fully strained Al₀.₂₅Ga₀.₇₅As epilayer on GaAs(001), Ga atom (bonded to 4 As at 2.45 Å; 2.1 Å into the GaAs from the interface) in a stack / r2SCAN ΔSCF on HSE06 geometries (remark: atoms' shifts narrowly missed their lab check; one small model of the interface; the alloy is an ordered stand-in) / core-level Ga 2p binding-energy shift (relative to the mean line inside the GaAs): 0.00 eV
bare Pt(111) surface, reaction Hf(NMe2)4 → C8H23HfN4* + H* (by C-H scission; Hf(NMe2)4 = tetrakis(dimethylamido)hafnium) at a full inhibitor layer of bis(dimethylamino)dimethylsilane (bound by SiMe2(NMe2)2 → SiC6H17N2* + ½ H2; 1.2 per nm²), 1.67 nm² cell, gas at 10 Pa / transition-state theory on r2SCAN+rVV10 (remark: not checked against measurements; an unconfirmed saddle; other bonds change too; with estimated vibrations) / Arrhenius activation energy of the reaction from the adsorbed state (250 °C): 0.65 eV / log10 of the prefactor of the reaction from the adsorbed state in s⁻¹ (250 °C): 13.1 / log10 of the rate constant of the reaction from the adsorbed state in s⁻¹ (250 °C): 6.9 / log10 of the reverse rate constant in s⁻¹ (250 °C): 4.3 / log10 of the reaction probability per collision (250 °C): -0.4
uncharged aqueous species [Cu(HSO₄)(H₂O)₃], seesaw, singlet, ligand bound by 1 sulfuryl O, protonated at sulfuryl O; ligand, in any protonation state: sulfate / B3LYP-D4/C-PCM with 12 explicit outer waters (remark: a species often fell apart among outer waters) / mean bond length from Cu to the ligand's sulfuryl O: 2.358 Å / mean bond length from Cu to water: 2.103 Å / number of hydrogen bonds donated to the outer waters: 5 / number of hydrogen bonds accepted from the outer waters: 4
near-interface oxygen vacancy in a-Al₂O₃/a-InGaZnO₄, 5.1 Å into the amorphous Al2O3 from interface 2, at a site bonded to 3 Al / TASK (remark: one site in one model; one charge is only metastable; includes a wider rearrangement of the stack; not converged with the cell's size; a lower structure may be missing; the same calculation in HSE06 missed its lab check) / transition level above valence band of amorphous InGaZnO4 (+2/+1): 4.52 eV / transition level above valence band of amorphous InGaZnO4 (+2/0): 3.50 eV